{"formula": "diamond cubic Si", "sg": "Fd-3m", "case": "C on Si's site next to Sb on Si's site, charge 0, spin 1/2, about C3v symmetry, nucleus: Sb with 3 Si at 2.57 to 2.58 Å and 1 C at 2.58 Å, part of the defect, 2.58 Å from the atom with the most spin", "xc": "PBEsol on HSE06 geometries", "remark": "the isotropic part lacks core polarization; in a test radical the isotropic part was over 25% off the all-electron value", "A_iso(¹²¹Sb) [MHz]": 2255, "axial component (A∥ − A_iso)/2 of the antimony-121 hyperfine tensor [MHz]": 40.3}
{"formula": "hexagonal gallium(III) nitride", "case": "antimony-on-nitrogen substitution (Sb(N)), charge +2, spin 1, about C1 symmetry, nucleus: Sb with 4 Ga at 2.44 to 2.55 Å, part of the defect and with the most spin", "xc": "HSE06", "remark": "the ground state is unsure; the isotropic part lacks core polarization", "A_iso(¹²¹Sb) [MHz]": -94.5, "axial component (A∥ − A_iso)/2 of the antimony-121 hyperfine tensor [MHz]": -212}
{"formula": "beta-silicon nitride", "case": "antimony-on-nitrogen substitution (Sb(N)), charge -1, spin 1/2, on the N site with 3 Si at a mean 1.74 Å, about Cs symmetry, nucleus: Sb with 3 Si at 2.36 to 2.39 Å, part of the defect, 2.36 Å from the atom with the most spin", "xc": "DD-PBE0 on HSE06 geometries", "remark": "this charge is never the stable one; the isotropic part lacks core polarization", "A_iso(¹²¹Sb) [MHz]": -31.0, "axial component (A∥ − A_iso)/2 of the antimony-121 hyperfine tensor [MHz]": -3.09}